rev-vdW-DF2 gives SbH3 (Ama2, orthorhombic) (remark: doubtful) a cell parameter a of 7.191 Å and a b of 7.460 Å.

HISS predicts that the lithium nickel antimonide LiNi4Sb2 (R-3m, rhombohedral) (remark: doubtful: it relaxed to a cell whose proportions differ from the given one's by over 8%) has a calculated energy gap of 0.00 eV.